Computed values

O adatom on Rh(111) already carrying 4.0 Cl atoms/nm², periodic surface cell of 1.01 square nanometres; rev-vdW-DF2; smallest bond length between O of the adsorbate and Rh of the surface: 1.99 Å